Simulation summary

| crystal | case | method | remark | result |
|---|---|---|---|---|
| wz-AlN:Mg,Hf with 16.7% Mg and 16.7% Hf as percentages of all cation sites | zero stress, single Al32Mg8Hf8N48 SQS, lowest-energy unconstrained switching path found, 48 f.u. reversed | r2SCAN+rVV10 | not checked against measurements | polarization switching barrier 62.7 meV per formula unit |
| Hf0.5Zr0.5O2:Ge (Pca2₁, Ge on 3.12% of cation sites) | zero stress, single Zr16Hf15GeO64 SQS cell, homogeneous polarization switching with polar and spacer layers interchanged | r2SCAN+rVV10 | not checked against measurements; another path to the same state is lower | polarization switching barrier 77.2 meV per formula unit |
| cation-codoped polar orthorhombic Hf0.5Zr0.5O2 containing Sc (12.5% of cation sites) and Nb (12.5% of cation sites) | zero stress, single Hf12Zr12Sc4Nb4O64 SQS cell, homogeneous polarization switching with polar and spacer layers interchanged | r2SCAN+rVV10 | not checked against measurements; another path to the same state is lower | polarization switching barrier 77.1 meV per formula unit |
| 12.5% Si-substituted polar orthorhombic HfO2 (Pca21) with layer-by-layer dopant filling of adjacent cation planes normal to a | stress: 0, cell: Hf28Si4O64, polarization reversal path: lowest found without constraints, formula units switched: 32 | DFT-r2SCAN | not checked against measurements; the saddle is unconfirmed | polarization switching barrier 24.4 meV per formula unit |
| HfO2:Sn (Pca2₁, Sn on 12.5% of cation sites) | stress-free, one Hf28Sn4O64 SQS, homogeneous ferroelectric reversal along the tetragonal-mediated path | DFT-r2SCAN | not checked against measurements; the tetragonal structure is no minimum here, so the path may pass by others | polarization switching barrier 75.1 meV per formula unit; reaction energy of polarization switching, E_final − E_initial, without dopant rearrangement 0.7 meV per formula unit; spontaneous polarization P_s (half the switched charge along c) 47.7 μC/cm2 |
| Sb-substituted polar orthorhombic ZrO2 with Sb on 6.25% of cation sites and 1.56% of the O sites vacant to compensate it | fully relaxed, one Zr30Sb2O63 SQS, uniform shift-across (SA) switching path through Pbcm, O passing through the cation planes | DFT-r2SCAN | not checked against measurements | polarization switching barrier 143.0 meV per formula unit; reaction energy of polarization switching, E_final − E_initial, without dopant rearrangement -0.5 meV per formula unit; spontaneous polarization P_s (half the switched charge along c) 69.8 μC/cm2 |
| wz-AlN:Mg,Ti with 8.33% Mg and 8.33% Ti as percentages of all cation sites | (0001)-oriented film at -3% biaxial strain, single Al40Mg4Ti4N48 special quasirandom structure, lowest unconstrained polarization-switching path found for 48 formula units | DFT-PBEsol | not checked against measurements | polarization switching barrier 89.2 meV per formula unit |
| Ca-substituted polar orthorhombic Hf0.5Zr0.5O2 with Ca on 3.12% of cation sites and 1.56% of the O sites vacant to compensate it | (111) film with ε_xx = ε_yy = -1% in the film plane, one Zr16Hf15CaO63 SQS supercell, homogeneous reversal, former spacer layers carrying the polarization afterwards and former polar layers acting as spacers | DFT-PBEsol | not checked against measurements | polarization switching barrier 51.9 meV per formula unit; reaction energy of polarization switching, E_final − E_initial, without dopant rearrangement 21.9 meV per formula unit; spontaneous polarization P_s (half the switched charge along c) 51.3 μC/cm2 |
| Mn-substituted polar orthorhombic ZrO2 with Mn on 9.38% of cation sites and 4.69% of the O sites vacant to compensate it | stress-free, one Zr29Mn3O61 SQS, homogeneous ferroelectric reversal along the tetragonal-mediated path | r2SCAN+rVV10 | not checked against measurements; a more distorted form of the stress-free polar phase is lower; probably an upper bound; an electronic state is unsure; the tetragonal structure is no minimum here, so the path may pass by others | polarization switching barrier 15.1 meV per formula unit |
| wurtzite-structure GaN with 16.7% of its cation sites occupied by Lu | (0001) film, +3% biaxial strain, Ga40Lu8N48 SQS cell, homogeneous polarization switching via the h-BN-like structure | DFT-r2SCAN | not checked against measurements | polarization switching barrier 321.5 meV per formula unit; reaction energy of polarization switching, E_final − E_initial, without dopant rearrangement 0.1 meV per formula unit; spontaneous polarization P_s (half the switched charge along c) 110.0 μC/cm2 |
| wurtzite-structure AlN with 8.33% of its cation sites occupied by In | (0001) film, -1% biaxial strain, Al44In4N48 SQS cell, homogeneous polarization switching via the h-BN-like structure | r2SCAN+rVV10 | not checked against measurements | polarization switching barrier 554.3 meV per formula unit; reaction energy of polarization switching, E_final − E_initial, without dopant rearrangement 0.1 meV per formula unit; spontaneous polarization P_s (half the switched charge along c) 137.3 μC/cm2 |
| Mg-substituted polar orthorhombic HfO2 with Mg on 3.12% of cation sites and 1.56% of the O sites vacant to compensate it | (001) film with ε_xx = ε_yy = -3% in the film plane, one Hf31MgO63 SQS supercell, all polar units switched together via the tetragonal phase | DFT-PBEsol | not checked against measurements | polarization switching barrier 67.3 meV per formula unit; reaction energy of polarization switching, E_final − E_initial, without dopant rearrangement 12.4 meV per formula unit; spontaneous polarization P_s (half the switched charge along c) 59.0 μC/cm2 |